First-principles data

Q: What does optB88-vdW//rev-vdW-DF2 give for the reaction MoOCl4* → MoOCl3* + Cl* on Mo(321) precovered with 10.8 H per nm² (1.11 nm² cell) (remark: the same calculation in rev-vdW-DF2 missed its lab check on clean surfaces' barriers)?
A: The transition-state energy referenced to the vapor-phase reactant is -4.97 eV and the change in transition-state energy from the clean surface, with both energies relative to the gas is 1.74 eV.

Task: estimate the r²SCAN+rVV10//rev-vdW-DF2 result for the reaction Ru(EtCp)(dmpd)* → Ru(cyclo[C(CHCH3)CHCHCHCH])(dmpd)* + H* on Ru(0001) precovered with 1.3 (EtCp) per nm² (1.59 nm² cell, dmpd: 2,4-dimethylpentadienyl) (remark: the same calculation in rev-vdW-DF2 missed its lab check on clean surfaces' barriers; any barrier to entering the layer is left out).
Answer: transition-state energy referenced to the vapor-phase reactant -1.07 eV